DFT results

With r2SCAN+U, we obtain for V4O3F9 in No. 1 a V 3d PDOS per atom integrated over occupied states of 2.9, a mean energy of the filled vanadium 3d states measured from the valence band edge of -3.43 eV, an O 2p PDOS per atom integrated over occupied states of 4.6, a mean energy of the filled oxygen 2p states measured from the valence band edge of -3.89 eV, a F 2p PDOS per atom integrated over occupied states of 5.6 and a mean energy of the filled fluorine 2p states measured from the valence band edge of -4.85 eV.
Calculations on TbK2IO6 in No. 225 with r²SCAN yield a K 3p PDOS per atom integrated over occupied states of 6.0, a mean energy of the filled potassium 3p states measured from the valence band edge of -11.37 eV, a Tb 5d PDOS per atom integrated over occupied states of 1.3, a mean energy of the filled terbium 5d states measured from the valence band edge of -3.14 eV, an I 5p PDOS per atom integrated over occupied states of 1.4 and a mean energy of the filled iodine 5p states measured from the valence band edge of -6.03 eV.
With r2SCAN+U+rVV10, we obtain for MoBaCl6 in No. 148 a Ba 5p PDOS per atom integrated over occupied states of 6.0, a mean energy of the filled barium 5p states measured from the valence band edge of -11.57 eV, a Mo 4d PDOS per atom integrated over occupied states of 4.4, a Cl 3p PDOS per atom integrated over occupied states of 5.5 and a mean energy of the filled chlorine 3p states measured from the valence band edge of -2.12 eV.
Calculations on SnPd3Sr2 in No. 166 with r²SCAN yield a Pd 4d PDOS per atom integrated over occupied states of 9.5, a band center ε_4d − E_F of occupied Pd states of -3.07 eV, a Sn 5s PDOS per atom integrated over occupied states of 1.5, a band center ε_5s − E_F of occupied Sn states of -8.03 eV, a Sn 5p PDOS per atom integrated over occupied states of 3.4 and a band center ε_5p − E_F of occupied Sn states of -2.87 eV.
Calculations on IrBa5Br5 in No. 12 with r2SCAN+rVV10 yield a Ba 5p PDOS per atom integrated over occupied states of 5.9, a mean energy of the filled barium 5p states measured from the valence band edge of -14.75 eV, an Ir 5d PDOS per atom integrated over occupied states of 8.8, a mean energy of the filled iridium 5d states measured from the valence band edge of -2.14 eV, a Br 4p PDOS per atom integrated over occupied states of 5.8 and a mean energy of the filled bromine 4p states measured from the valence band edge of -5.72 eV.
Calculations on TiLaOSe2 in No. 12 with r²SCAN yield a La 5d PDOS per atom integrated over occupied states of 1.3, a mean energy of the filled lanthanum 5d states measured from the valence band edge of -4.22 eV, a La 4f PDOS per atom integrated over occupied states of 0.2, a mean energy of the filled lanthanum 4f states measured from the valence band edge of -3.23 eV, a Ti 3d PDOS per atom integrated over occupied states of 2.4 and a mean energy of the filled titanium 3d states measured from the valence band edge of -2.53 eV.
Calculations on Al8Ni4Hf in No. 139 with r²SCAN yield a Hf 5d PDOS per atom integrated over occupied states of 3.3, a band center ε_5d − E_F of occupied Hf states of -2.56 eV, a Ni 3d PDOS per atom integrated over occupied states of 8.9, a band center ε_3d − E_F of occupied Ni states of -2.51 eV, an Al 3p PDOS per atom integrated over occupied states of 2.3 and a band center ε_3p − E_F of occupied Al states of -4.33 eV.
With r²SCAN, we obtain for Y4RuAl12 in Im-3m an Y 4d PDOS per atom integrated over occupied states of 2.5, a band center ε_4d − E_F of occupied Y states of -2.31 eV, a Ru 4d PDOS per atom integrated over occupied states of 7.8, a band center ε_4d − E_F of occupied Ru states of -2.36 eV, an Al 3p PDOS per atom integrated over occupied states of 2.1 and a band center ε_3p − E_F of occupied Al states of -3.05 eV.
Calculations on Ti2WFe5B2 in P4/mbm with r²SCAN yield a Ti 3d PDOS per atom integrated over occupied states of 2.8, a band center ε_3d − E_F of occupied Ti states of -2.48 eV, a W 5d PDOS per atom integrated over occupied states of 4.9, a band center ε_5d − E_F of occupied W states of -3.79 eV, a Fe 3d PDOS per atom integrated over occupied states of 6.9 and a band center ε_3d − E_F of occupied Fe states of -2.32 eV.
Calculations on TiAc4O4Se4 in No. 12 with r²SCAN yield an O 2p PDOS per atom integrated over occupied states of 4.6, a mean energy of the filled oxygen 2p states measured from the valence band edge of -3.04 eV, a Se 4p PDOS per atom integrated over occupied states of 4.6 and a mean energy of the filled selenium 4p states measured from the valence band edge of -1.37 eV.
With r2SCAN+rVV10, we obtain for C11H14BrKN4O2Pt in No. 12 a Br 4p PDOS per atom integrated over occupied states of 5.7 and a mean energy of the filled bromine 4p states measured from the valence band edge of -1.35 eV.
With r2SCAN+rVV10, we obtain for TcRbHCl6 in No. 1 a Rb 4p PDOS per atom integrated over occupied states of 6.0, a mean energy of the filled rubidium 4p states measured from the valence band edge of -9.31 eV, a Tc 4d PDOS per atom integrated over occupied states of 5.1, a mean energy of the filled technetium 4d states measured from the valence band edge of -2.93 eV, a H 1s PDOS per atom integrated over occupied states of 0.5 and a mean energy of the filled hydrogen 1s states measured from the valence band edge of -6.70 eV.
With r2SCAN+U, we obtain for WIn2NaF8 in No. 12 a F 2p PDOS per atom integrated over occupied states of 5.6 and a mean energy of the filled fluorine 2p states measured from the valence band edge of -6.22 eV.
With r²SCAN, we obtain for Co5Y in No. 191 an Y 4d PDOS per atom integrated over occupied states of 2.4, a band center ε_4d − E_F of occupied Y states of -2.83 eV, a Co 3d PDOS per atom integrated over occupied states of 7.7 and a band center ε_3d − E_F of occupied Co states of -2.85 eV.
Calculations on RhNb6Ta3 in No. 11 with r²SCAN yield a Ta 5d PDOS per atom integrated over occupied states of 3.9, a band center ε_5d − E_F of occupied Ta states of -1.76 eV, a Nb 4d PDOS per atom integrated over occupied states of 4.2, a band center ε_4d − E_F of occupied Nb states of -1.88 eV, a Rh 4d PDOS per atom integrated over occupied states of 8.2 and a band center ε_4d − E_F of occupied Rh states of -3.28 eV.
With r²SCAN, we obtain for Pd5Ag2Sn in I4/mmm a Pd 4d PDOS per atom integrated over occupied states of 9.4, a band center ε_4d − E_F of occupied Pd states of -2.48 eV, an Ag 4d PDOS per atom integrated over occupied states of 9.8, a band center ε_4d − E_F of occupied Ag states of -4.28 eV, a Sn 5s PDOS per atom integrated over occupied states of 1.4 and a band center ε_5s − E_F of occupied Sn states of -7.83 eV.
Calculations on Ni4La3Si2 in No. 12 with r²SCAN yield a Si 3p PDOS per atom integrated over occupied states of 3.0 and a band center ε_3p − E_F of occupied Si states of -3.01 eV.
With r²SCAN, we obtain for Fe6CrGe in No. 200 a Cr 3d PDOS per atom integrated over occupied states of 5.0, a band center ε_3d − E_F of occupied Cr states of -2.84 eV, a Fe 3d PDOS per atom integrated over occupied states of 6.7, a band center ε_3d − E_F of occupied Fe states of -2.88 eV, a Ge 4s PDOS per atom integrated over occupied states of 1.5 and a band center ε_4s − E_F of occupied Ge states of -9.85 eV.
Calculations on MnPaSe3 in Cmcm with r²SCAN yield a Mn 3d PDOS per atom integrated over occupied states of 5.3, a mean energy of the filled manganese 3d states measured from the valence band edge of -3.81 eV, a Pa 6d PDOS per atom integrated over occupied states of 2.5, a Pa 5f PDOS per atom integrated over occupied states of 1.8, a mean energy of the filled protactinium 5f states measured from the valence band edge of -1.42 eV and a Se 4p PDOS per atom integrated over occupied states of 4.6.
Calculations on Ba2Sb2O5 in No. 62 with r²SCAN yield an O 2p PDOS per atom integrated over occupied states of 5.2 and a mean energy of the filled oxygen 2p states measured from the valence band edge of -2.25 eV.
With r2SCAN+rVV10, we obtain for LaTlSiSe4 in No. 4 a Tl 6s PDOS per atom integrated over occupied states of 1.9, a mean energy of the filled thallium 6s states measured from the valence band edge of -3.99 eV, a Tl 6p PDOS per atom integrated over occupied states of 0.9, a La 5d PDOS per atom integrated over occupied states of 1.7, a La 4f PDOS per atom integrated over occupied states of 0.2 and a mean energy of the filled lanthanum 4f states measured from the valence band edge of -1.01 eV.
Calculations on Mg4La3Ge4 in No. 71 with r²SCAN yield a La 5d PDOS per atom integrated over occupied states of 2.4, a band center ε_5d − E_F of occupied La states of -1.78 eV, a La 4f PDOS per atom integrated over occupied states of 0.1, a band center ε_4f − E_F of occupied La states of -1.53 eV, a Ge 4s PDOS per atom integrated over occupied states of 1.5 and a band center ε_4s − E_F of occupied Ge states of -8.72 eV.
Calculations on La4As2PSe in No. 10 with r2SCAN+rVV10 yield a La 5d PDOS per atom integrated over occupied states of 1.9, a La 4f PDOS per atom integrated over occupied states of 0.2, a band center ε_4f − E_F of occupied La states of -2.17 eV, an As 4s PDOS per atom integrated over occupied states of 1.5, a band center ε_4s − E_F of occupied As states of -10.35 eV and an As 4p PDOS per atom integrated over occupied states of 3.8.
Calculations on InAg2Sc in No. 194 with r²SCAN yield a Sc 3d PDOS per atom integrated over occupied states of 1.8, a band center ε_3d − E_F of occupied Sc states of -1.77 eV, an Ag 4d PDOS per atom integrated over occupied states of 9.7, a band center ε_4d − E_F of occupied Ag states of -5.39 eV, an In 5s PDOS per atom integrated over occupied states of 1.3 and a band center ε_5s − E_F of occupied In states of -6.03 eV.
With r²SCAN, we obtain for Sc6AsTe3S2 in C2/m a Te 5s PDOS per atom integrated over occupied states of 1.7, a band center ε_5s − E_F of occupied Te states of -12.36 eV, a Te 5p PDOS per atom integrated over occupied states of 4.7, a band center ε_5p − E_F of occupied Te states of -3.94 eV, a S 3p PDOS per atom integrated over occupied states of 4.7 and a band center ε_3p − E_F of occupied S states of -5.66 eV.
Calculations on C14 Laves phase Mg2Yb with r²SCAN yield an Yb 5d PDOS per atom integrated over occupied states of 2.2, a band center ε_5d − E_F of occupied Yb states of -1.64 eV, an Yb 4f PDOS per atom integrated over occupied states of 13.8 and a band center ε_4f − E_F of occupied Yb states of -0.30 eV.
Calculations on vacancy-ordered double perovskite rubidium hafnium chloride in No. 225 with r2SCAN+rVV10 yield a Rb 4p PDOS per atom integrated over occupied states of 6.0, a mean energy of the filled rubidium 4p states measured from the valence band edge of -8.52 eV, a Hf 5d PDOS per atom integrated over occupied states of 2.4, a Cl 3p PDOS per atom integrated over occupied states of 5.5 and a mean energy of the filled chlorine 3p states measured from the valence band edge of -1.35 eV.
With r²SCAN, we obtain for PdLa2CaO6 in No. 14 a La 5d PDOS per atom integrated over occupied states of 1.2, a mean energy of the filled lanthanum 5d states measured from the valence band edge of -2.47 eV, a La 4f PDOS per atom integrated over occupied states of 0.2, a mean energy of the filled lanthanum 4f states measured from the valence band edge of -1.61 eV, a Pd 4d PDOS per atom integrated over occupied states of 7.8 and a mean energy of the filled palladium 4d states measured from the valence band edge of -3.46 eV.
Calculations on InNb2Hf in No. 123 with r²SCAN yield an In 5p PDOS per atom integrated over occupied states of 2.4 and a band center ε_5p − E_F of occupied In states of -2.62 eV.
With r²SCAN, we obtain for Y6Ca2BaO12 in No. 174 a Ba 5p PDOS per atom integrated over occupied states of 5.9, a mean energy of the filled barium 5p states measured from the valence band edge of -11.12 eV, an Y 4d PDOS per atom integrated over occupied states of 1.2, a mean energy of the filled yttrium 4d states measured from the valence band edge of -1.90 eV, an O 2p PDOS per atom integrated over occupied states of 5.1 and a mean energy of the filled oxygen 2p states measured from the valence band edge of -1.29 eV.
With r2SCAN+rVV10, we obtain for TlCsCl4 in No. 14 a Cs 5p PDOS per atom integrated over occupied states of 6.0, a mean energy of the filled cesium 5p states measured from the valence band edge of -5.62 eV, a Tl 6s PDOS per atom integrated over occupied states of 1.0, a mean energy of the filled thallium 6s states measured from the valence band edge of -5.71 eV, a Tl 6p PDOS per atom integrated over occupied states of 1.3 and a Cl 3p PDOS per atom integrated over occupied states of 5.5.
With r²SCAN, we obtain for IrRuFeTa in No. 47 a Ta 5d PDOS per atom integrated over occupied states of 3.9, a band center ε_5d − E_F of occupied Ta states of -3.50 eV, a Fe 3d PDOS per atom integrated over occupied states of 6.5, a band center ε_3d − E_F of occupied Fe states of -3.12 eV, a Ru 4d PDOS per atom integrated over occupied states of 7.4 and a band center ε_4d − E_F of occupied Ru states of -2.77 eV.